Calculated properties

Sc3SiSe2(010) surface in C2/c, #15, 5.7 Å slab
functional: TM
work function φ: 3.89 eV

CZTSe in I-42m, #121, point defect W_Sn, 1 in every 4 substituted
functional: r2SCAN+D3(BJ)-ATM
remark: doubtful: it includes the strain energy of another functional's geometry
ΔE_sub: 1.79 eV

ZrCu2Zn(110) surface in Fm-3m, #225, 8.7 Å slab
functional: r²SCAN
DOS near E_F (about ±0.2 eV): 0.385 states/eV per atom

La2Ni2Ga in C2/c, #15, point defect In_Ga, 1 in every 6 substituted
functional: r²SCAN
DOS near E_F (about ±0.4 eV): 0.709 states/eV per atom

Rh7Al3 in C2/m, #12
functional: PBEsol
formation energy from the elements: -0.56 eV per atom

SrCuGa2Al in I-4m2, #119, point defect Si_Ga, 1 in every 10 substituted
functional: HSE06
ΔE_sub: -0.08 eV

LiNbO3-type MgTiO3 in R3c, Cu substituting for Mg, 1 in 8
functional: HSE06
remark: doubtful
calculated maximum gap around the Fermi energy: 3.403 eV
measured: undoped MgTiO3 (geikielite, R-3): band gap 3.7 eV

SiC2N4 in Pn-3m, Rh substituting for Si, 1 in 8
functional: PBEsol
total magnetization of the cell: 1 μB
maximum local spin moment: 0.499 μB

CaAlGaB2O7 in R3c
functional: r²SCAN
remark: doubtful
directionally averaged hole effective mass (harmonic mean): 6.341 m0

ferropseudobrookite (iron dititanate), (001) slab, 15.0 Å slab
functional: PBEsol
electron affinity (EA): 3.67 eV

Sc5CoNi4 in P4/mmm, #123
functional: HISS
calculated band gap E_g: 0.00 eV

CsCl-type VRu, point defect Zn_V, 1 in every 16 substituted
functional: HSE12
DOS near E_F (about ±0.4 eV): 0.722 states/eV per atom